Calculated properties

crystal & space group & system & functional & remark & result \\
\hline
monoclinic ZrO2 & - & (Sc(Zr) + H(i)) complex, charge -1, spin 1/2, about C1 symmetry, nucleus: Zr with 7 O at 2.09 to 2.26 Å, 3.35 Å from the atom with the most spin & PBEsol on HSE06 geometries & this charge is never the stable one & Voronoi spin population of the atom 0.122 electrons \\
α-Al2O3 & R-3c & Cl on O's site next to La on Al's site, charge 0, spin 1/2, about C1 symmetry, nucleus: La with 8 O at 2.16 to 2.81 Å and 1 Cl at 2.61 Å, part of the defect and with the most spin & DD-PBE0 on HSE06 geometries & this charge is never the stable one & Voronoi spin population of the atom 0.310 electrons \\
monoclinic HfO2 & No. 14 & (Zr(Hf) + Zr(Hf)) complex, charge -1, spin 1/2, about C1 symmetry, nucleus: Hf with 7 O at 2.03 to 2.25 Å, 3.35 Å from the atom with the most spin & r2SCAN on HSE06 geometries & - & Voronoi spin population of the atom 0.034 electrons \\
AlN & - & (Hf(Al) + Zr(Al)) complex, charge +1, spin 1/2, about C1 symmetry, nucleus: Hf with 4 N at 2.03 to 2.08 Å, part of the defect, 3.05 Å from the atom with the most spin & r2SCAN on HSE06 geometries & - & Voronoi spin population of the atom 0.256 electrons \\
monoclinic Ga2O3 & - & (Sn(Ga) + Zn(Ga)) complex, charge +1, spin 1/2, on the Ga site with 4 O at a mean 1.84 Å and the Ga site with 6 O at a mean 2.00 Å, about Cs symmetry, nucleus: Ga with 6 O at 1.88 to 2.10 Å, 4.36 Å from the atom with the most spin, mean of 2 alike & DD-PBE0 on HSE06 geometries & - & Voronoi spin population of the atom 0.000 electrons \\
4H-SiC & No. 186 & (N(C) + S(C)) complex, 4H polytype, charge 0, spin 1/2, on the hexagonal site of C and the quasi-cubic site of C, about Cs symmetry, nucleus: Si with 4 C at 1.88 to 1.90 Å, 2.75 Å from the atom with the most spin, mean of 2 alike & PBEsol on HSE06 geometries & probably depends on the cell's size & Voronoi spin population of the atom 0.050 electrons \\
ZrHfO4 & No. 7 & (Al(Hf) + W(Hf)) complex, polar orthorhombic phase, Hf and Zr in alternate (001) planes, charge 0, spin 1/2, about C1 symmetry, nucleus: Hf with 7 O at 2.03 to 2.26 Å, 3.79 Å from the atom with the most spin & PBEsol on HSE06 geometries & - & Voronoi spin population of the atom 0.004 electrons \\
C & Fd-3m & Si on C's site next to a vacancy of C, charge +1, spin 1/2, about C2h symmetry, nucleus: Si with 6 C at 1.98 to 2.00 Å, part of the defect, 1.98 Å from the atom with the most spin & DD-PBE0 on HSE06 geometries & - & Voronoi spin population of the atom 0.018 electrons \\
rutile SnO2 & No. 136 & Cr(Sn), charge +2, spin 1, about C2v symmetry, nucleus: Cr with 6 O at 1.67 to 2.26 Å, part of the defect and with the most spin & PBEsol on HSE06 geometries & - & Voronoi spin population of the atom 1.015 electrons \\
GaP & - & (N(P) + V(Ga)) complex, charge -2, spin 1/2, about C1 symmetry, nucleus: P with 4 Ga at 2.36 to 2.41 Å, 3.96 Å from the atom with the most spin & r2SCAN on HSE06 geometries & - & Voronoi spin population of the atom 0.041 electrons \\
InP & - & Fe(In), charge -1, spin 2, about D2d symmetry, nucleus: Fe with 4 P at 2.43 Å, part of the defect and with the most spin & PBEsol on HSE06 geometries & a mean over unlike nuclei or directions; another electronic state than HSE06's & Voronoi spin population of the atom 3.303 electrons \\
Si & - & (S(Si) + Te(Si)) complex, charge +1, spin 1/2, about Cs symmetry, nucleus: Si with 1 S at 2.31 Å and 3 Si at 2.33 to 2.35 Å, with the most spin, mean of 2 alike & HSE06 & probably depends on the cell's size; sensitive to the k-mesh & Voronoi spin population of the atom 0.086 electrons; s-orbital spin population in the atom's PAW sphere 0.004 electrons; site-projected net spin of p character (PAW sphere) 0.028 electrons; integrated d spin density inside the atomic PAW sphere 0.001 electrons \\
zinc-blende SiGe & No. 216 & Ni(Si), an ordered alloy, charge -1, spin 1/2, about Cs symmetry, nucleus: Ge with 1 Ni at 2.35 Å and 3 Si at 2.39 to 2.44 Å, 2.35 Å from the atom with the most spin, mean of 2 alike & HSE06 & not the lowest state that a search found; not HSE06's ground state & Voronoi spin population of the atom 0.038 electrons; s-orbital spin population in the atom's PAW sphere 0.011 electrons; site-projected net spin of p character (PAW sphere) 0.004 electrons; integrated d spin density inside the atomic PAW sphere -0.001 electrons \\
beta-Si3N4 & - & (C(Si) + Ti(Si)) complex, charge +1, spin 1/2, about C1 symmetry, nucleus: Si with 4 N at 1.72 to 1.73 Å, 1.72 Å from the atom with the most spin, the lower in isotropic coupling's size of 2 such & DD-PBE0 on HSE06 geometries & - & Voronoi spin population of the atom 0.011 electrons \\
hexagonal La2O3 & No. 164 & Fe(La), charge +2, spin 7/2, about Cs symmetry, nucleus: La with 7 O at 2.34 to 2.72 Å, 3.41 Å from the atom with the most spin, mean of 2 alike & DD-PBE0 on HSE06 geometries & - & Voronoi spin population of the atom 0.000 electrons \\
Si2N2O & Cmc21 & Bi on Si's site, charge 0, spin 1/2, about C1 symmetry, nucleus: Si with 1 O at 1.63 Å and 3 N at 1.72 to 1.73 Å, 1.63 Å from the atom with the most spin & PBEsol on HSE06 geometries & - & Voronoi spin population of the atom -0.001 electrons \\
zinc-blende BN & - & (Si(B) + H(i)) complex, charge +1, spin 1/2, about C3v symmetry, nucleus: Si with 1 H at 1.63 Å and 4 N at 1.70 Å, part of the defect, 1.63 Å from the atom with the most spin & HSE06 & this charge is never the stable one & Voronoi spin population of the atom 0.032 electrons; s-orbital spin population in the atom's PAW sphere -0.001 electrons; site-projected net spin of p character (PAW sphere) 0.014 electrons; integrated d spin density inside the atomic PAW sphere 0.039 electrons \\
HfSiO4 & I41/amd & N on O's site next to Ti on Hf's site, charge 0, spin 1/2, about Cs symmetry, nucleus: Hf with 7 O at 2.10 to 2.28 Å and 1 N at 2.31 Å, 2.31 Å from the atom with the most spin & r2SCAN on HSE06 geometries & - & Voronoi spin population of the atom -0.011 electrons \\
Ge & - & Cu(Ge), at the measured lattice, charge 0, spin 1/2, about Cs symmetry, nucleus: Ge with 4 Ge at 2.45 to 2.47 Å, 6.12 Å from the atom with the most spin, mean of 4 alike & DD-PBE0 on HSE06 geometries & probably depends on the cell's size; sensitive to the k-mesh & Voronoi spin population of the atom 0.015 electrons \\
GaN & - & (Mn(Ga) + V(N)) complex, charge -1, spin 2, about C1 symmetry, nucleus: Ga with 3 N at 1.96 to 2.00 Å, 2.82 Å from the atom with the most spin & r2SCAN on HSE06 geometries & may be spin-contaminated & Voronoi spin population of the atom -0.032 electrons \\
low quartz (SiO2) & - & (N(O) + Na(i)) complex, charge -1, spin 1/2, about C1 symmetry, nucleus: Si with 4 O at 1.66 to 1.76 Å, with the most spin & DD-PBE0 on HSE06 geometries & this charge is never the stable one & Voronoi spin population of the atom 0.470 electrons \\
rutile GeO2 & - & (Al(Ge) + Si(Ge)) complex, charge 0, spin 1/2, about Cs symmetry, nucleus: Si with 6 O at 1.75 to 1.94 Å, part of the defect, 1.94 Å from the atom with the most spin & DD-PBE0 on HSE06 geometries & - & Voronoi spin population of the atom -0.011 electrons \\
zircon-type ZrSiO4 & - & H(i), charge 0, spin 1/2, about C1 symmetry, nucleus: Zr with 8 O at 2.16 to 2.34 Å and 1 H at 2.53 Å, with the most spin & PBEsol on HSE06 geometries & this charge is never the stable one & Voronoi spin population of the atom 0.501 electrons \\
zinc-blende GaAs & F-43m & Se on As's site next to interstitial H, charge +1, spin 1/2, about C3v symmetry, nucleus: Ga with 4 As at 2.44 to 2.45 Å, 6.82 Å from the atom with the most spin, mean of 3 alike & HSE06 & this charge is never the stable one & Voronoi spin population of the atom 0.012 electrons; s-orbital spin population in the atom's PAW sphere 0.003 electrons; site-projected net spin of p character (PAW sphere) 0.006 electrons; integrated d spin density inside the atomic PAW sphere 0.002 electrons \\